Calculated properties

[r²SCAN+rVV10] monoclinic C₁₀H₁₀K₂O₈S₂ (P2₁/c, monoclinic): density of states effective mass for electrons = 2.7 m_0, conduction-band effective DOS at 300 K = 1.1e+20 cm^-3, energy difference between the first and second conduction bands = 0.32 eV, effective mass of holes = 6.2 m_0, valence band DOS mass = 5.6 m_0, VB effective density of states at 300 K = 3.3e+20 cm^-3
[r²SCAN+U] Tl3Ni2PaO6 (C2/m): density of states effective mass for electrons = 1.2 m_0, conduction-band effective DOS at 300 K = 3.4e+19 cm^-3, energy of the next same-spin conduction band above the lowest conduction band = 0.18 eV, effective mass of holes = 1.7 m_0, valence band DOS mass = 2.8 m_0, VB effective density of states at 300 K = 1.2e+20 cm^-3